Simulation summary

HSE06 on r2SCAN geometries predicts that a Ga atom (with a share of the trapped electrons; neighbours O at 1.86, 1.87 and 2.05 Å; nearest metal Zn at 2.40 Å; 2.12 Å from the defect) at an O vacancy with one H 2.5 Å away (charge -1; as H on metal; the missing O was bonded to 2 Ga and 2 Zn; the metals nearest to the vacant site are Zn at 1.6 Å, Ga at 2.1 Å, Ga at 2.2 Å, Zn at 2.4 Å and Ga at 3.6 Å) in amorphous gallium-zinc oxide (2:1 Ga:Zn) (remark: such values missed their lab check; a learned potential made the glass; metals trap two of the electrons) has a gallium-71 quadrupolar coupling C_Q of 34.8 MHz and a η (EFG) of 0.51.
r2SCAN gives a Ga atom (bonded to 4 O; 3.72 Å from the defect) at interstitial H (charge -1; as a hydroxyl; nearest metals Zn at 2.3 Å, Zn at 2.4 Å, Ga at 2.6 Å, Zn at 2.6 Å and In at 3.0 Å) in In-Ga-Zn oxide (amorphous, 1:3:6 metal atomic ratio) (remark: such values missed their lab check; a learned potential made the glass; metals trap two of the electrons, and in HSE06 such forms are almost never as stable as charge +1; includes a lasting rearrangement of the glass; the sign means little, as η is near 1) a gallium-71 quadrupolar coupling C_Q of -7.6 MHz and a η (EFG) of 0.92.
r2SCAN with semicore states predicts that a Ga atom (bonded to 5 O at 1.88 to 2.02 Å) in amorphous Ga$_{2}$O$_{3}$ (a-Ga$_{2}$O$_{3}$) (defect-free quenched configuration #8) (remark: such values missed their lab check; a learned potential made the glass; the sign means little, as η is near 1) has a gallium-71 quadrupolar coupling C_Q of 13.8 MHz.
r2SCAN predicts that a Ga atom (bonded to 4 O; to 5 O without the defect; 2.35 Å from the defect) at an O vacancy holding two H (charge +2; as one H on metal and a hydroxyl; the missing O was bonded to 2 In and 2 Ga; nearest metals Ga at 1.9 Å, Ga at 2.4 Å, In at 2.5 Å, In at 3.0 Å and In at 3.4 Å) in In-Ga-Zn oxide (amorphous, 2:3:1 metal atomic ratio) (remark: such values missed their lab check; a learned potential made the glass) has a gallium-71 quadrupolar coupling C_Q of 13.3 MHz and a η (EFG) of 0.84.
HSE06 on r2SCAN geometries predicts that a Ga atom (neighbours O at 1.84, 1.85, 1.86 and 1.88 Å; nearest metal Ga at 3.16 Å; 2.27 Å from the defect) at an O vacancy (charge +2; the missing O was bonded to 1 In and 2 Ga; nearest metals Ga at 1.9 Å, In at 2.2 Å, Ga at 2.3 Å, Ga at 3.2 Å and Ga at 3.3 Å) in amorphous In-Ga oxide (In:Ga = 1:5) (remark: such values missed their lab check; a learned potential made the glass) has a gallium-71 quadrupolar coupling C_Q of 20.9 MHz and a η (EFG) of 0.47.
r2SCAN predicts that a Ga atom (bonded to 5 O; to 4 O without the defect; 3.08 Å from the defect) at an O vacancy (charge +2; the missing O was bonded to 2 Ga; nearest metals Ga at 1.9 Å, Ga at 2.7 Å, Ga at 2.8 Å, In at 2.8 Å and Ga at 3.1 Å) in amorphous indium-gallium oxide (1:2 In:Ga) (remark: such values missed their lab check; a learned potential made the glass) has a gallium-71 quadrupolar coupling C_Q of -9.3 MHz and a η (EFG) of 0.70.
r2SCAN predicts that a Ga atom (bonded to 5 O; to 6 O without the defect; 3.35 Å from the defect) at interstitial H (charge -1; as a hydroxyl; nearest metals Ga at 2.4 Å, Ga at 2.5 Å, Ga at 2.6 Å, Ga at 3.0 Å and In at 3.1 Å) in In-Ga-Zn oxide (amorphous, 1:4:1 metal atomic ratio) (remark: such values missed their lab check; a learned potential made the glass; metals trap two of the electrons, and in HSE06 such forms are almost never as stable as charge +1) has a gallium-71 quadrupolar coupling C_Q of 22.7 MHz and a η (EFG) of 0.78.
HSE06 on r2SCAN geometries gives a Ga atom (bonded to 4 O; 1.82 Å from the defect) at an O vacancy (charge +2; the missing O was bonded to 2 Ga and 2 Zn; nearest metals Ga at 1.8 Å, Ga at 2.0 Å, Zn at 2.1 Å, Zn at 2.6 Å and Zn at 3.4 Å) in amorphous gallium-zinc oxide (1:1 Ga:Zn) (remark: such values missed their lab check; a learned potential made the glass) a gallium-71 quadrupolar coupling C_Q of 12.8 MHz.
r2SCAN gives a Ga atom (neighbours O at 1.89, 1.91, 1.94 and 1.99 Å; H at 1.67 Å; nearest metal Ga at 2.88 Å; 1.67 Å from the defect) at interstitial H (charge -1; as H on metal; nearest metals Ga at 1.7 Å, Zn at 1.7 Å, Zn at 2.7 Å, Ga at 3.3 Å and Ga at 3.3 Å) in amorphous InGaZnO$_{4}$ (a-InGaZnO$_{4}$) (remark: such values missed their lab check; a learned potential made the glass; usually not the lowest form at this charge; includes a lasting rearrangement of the glass) a gallium-71 quadrupolar coupling C_Q of 17.6 MHz and a η (EFG) of 0.38.
HSE06 on r2SCAN geometries predicts that a Ga atom (bonded to 4 O; 3.97 Å from the defect) at an O vacancy holding one H (charge -1; as H on metal; the missing O was bonded to 4 In; nearest metals In at 2.0 Å, In at 2.2 Å, In at 2.4 Å, In at 2.6 Å and Ga at 3.4 Å) in amorphous indium-gallium oxide (2:1 In:Ga) (remark: such values missed their lab check; a learned potential made the glass; it may ionize in a larger cell; metals trap two of the electrons, and in HSE06 such forms are almost never as stable as charge +1; includes a lasting rearrangement of the glass) has a gallium-71 quadrupolar coupling C_Q of -27.6 MHz.
LAK on r2SCAN geometries gives a Ga atom (bonded to 5 O at 1.84 to 2.06 Å) in In-Ga-Zn oxide (amorphous, 1:2:1 metal atomic ratio) (defect-free quenched configuration #7) (remark: such values missed their lab check; a learned potential made the glass) a gallium-71 quadrupolar coupling C_Q of -14.0 MHz.
LAK on r2SCAN geometries gives a Ga atom (neighbours O at 1.86, 1.88, 1.94 and 2.10 Å; H at 1.63 Å; nearest metal Zn at 3.12 Å; 1.63 Å from the defect) at an O vacancy holding one H (charge +1; as H on metal; the missing O was bonded to 1 In, 2 Ga and 1 Zn; nearest metals Ga at 1.8 Å, In at 2.0 Å, Ga at 2.6 Å, Zn at 3.1 Å and Ga at 3.2 Å) in In-Ga-Zn oxide (amorphous, 3:2:1 metal atomic ratio) (remark: such values missed their lab check; a learned potential made the glass) a gallium-71 quadrupolar coupling C_Q of -9.7 MHz and a η (EFG) of 0.43.